Calculated properties

La4Rh (I4_1/amd), substitutional strontium on the lanthanum site, 1 in 24 by DFT-r2SCAN => substitution energy E_sub 0.43 eV
cubic calcium metasilicate perovskite (Pm-3m), substitutional rhodium on the calcium site, 1 in 8 by optB88-vdW (remark: doubtful: it includes the strain energy of another functional's geometry) => substitution energy E_sub 9.39 eV
CsMnTe2 (P-1), Mg substituting for Mn, 1 in 8 by DFT-r2SCAN => substitution energy E_sub -0.21 eV
chalcopyrite cadmium tin phosphide, substitutional scandium on the cadmium site, 1 in 8 by MACE-MPA-0 (machine-learned potential) => substitution energy E_sub -1.35 eV
niobium monosulfide (P3m1), substitutional zinc on the niobium site, 1 in 18 by MACE-MPA-0 (machine-learned potential) => substitution energy E_sub 1.65 eV
Al3NPAs (P1), substitutional antimony on the phosphorus site (site 2 of 2), 1 in 8 by DFT-HSE06 (remark: doubtful: the cell isn't fully relaxed) => substitution energy E_sub 2.14 eV
In2Ga4As3Sb3 (P31m), substitutional sulfur on the arsenic site, 1 in 9 by PET-OMat-S (machine-learned potential) => substitution energy E_sub -0.25 eV
HfSnS4 (Imma), substitutional aluminum on the hafnium site, 1 in 4 by optB88-vdW (remark: doubtful: it includes the strain energy of another functional's geometry) => substitution energy E_sub 2.77 eV
NiAs-type PtSn (P6_3/mmc), substitutional iridium on the platinum site, 1 in 16 by OFR2 (remark: doubtful: it includes the strain energy of another functional's geometry) => substitution energy E_sub 0.54 eV
Y5Se5S2 (C2/m), Te substituting for S, 1 in 6 by DFT (LDA) (remark: doubtful: it includes the strain energy of another functional's geometry) => substitution energy E_sub 1.81 eV
CrB-type nickel monoboride, substitutional arsenic on the nickel site, 1 in 12 by MS-B86bl (remark: doubtful: it includes the strain energy of another functional's geometry) => substitution energy E_sub 4.79 eV
strontium yttrium oxide (Fd-3m), substitutional lutetium on the yttrium site, 1 in 8 by DFT-r2SCAN => substitution energy E_sub 0.04 eV
Nb4C2SiGe (P-6m2), substitutional nitrogen on the carbon site, 1 in 8 by DFT-PBEsol => substitution energy E_sub -0.93 eV
CoFe (P-6m2), substitutional manganese on the iron site, 1 in 18 by DFT-r2SCAN => substitution energy E_sub 0.22 eV
Ca2PtNi3 (R-3m), substitutional titanium on the calcium site, 1 in 8 by MACE-MPA-0 (machine-learned potential) => substitution energy E_sub 0.46 eV
copper, substitutional tin impurity, 1 in 27 by PET-MAD-S 1.6 (machine-learned potential) => substitution energy E_sub 0.59 eV
In5GaP2Sb4 (P1), Cd substituting for In (site 3 of 5), 1 in 10 by DFT-HSE06 => substitution energy E_sub 0.76 eV
Pd5Al3 (Pbam), substitutional tin on the aluminum site (8-fold site), 1 in 12 by mBEEF (remark: doubtful: it includes the strain energy of another functional's geometry) => substitution energy E_sub 1.66 eV
In3Al4As4Sb3 (Cm), substitutional germanium on the aluminum site (site 4 of 4), 1 in 12 by DFT-r2SCAN (remark: doubtful) => substitution energy E_sub 1.32 eV
TiNb3CN3 (Pm-3m), S substituting for C, 1 in 4 by PET-OMAD-S (machine-learned potential) => substitution energy E_sub 0.77 eV
Rb2CaZnF6 (Fm-3m), substitutional bromine on the fluorine site, 1 in 24 by DFT-r2SCAN => substitution energy E_sub 3.63 eV
Ca2Rh3Ni (R-3m), Pt substituting for Ni, 1 in 4 by DFT-HSE06 (remark: doubtful: it includes the strain energy of another functional's geometry) => substitution energy E_sub -1.43 eV
Nb3Mo (Fm-3m), substitutional vanadium on the molybdenum site, 1 in 8 by DFT-r2SCAN => substitution energy E_sub 0.43 eV
Ti2Pt2Cu2InAl (P-4m2), Hf substituting for Ti (14-fold site), 1 in 8 by DFT-HSE06 => substitution energy E_sub -0.32 eV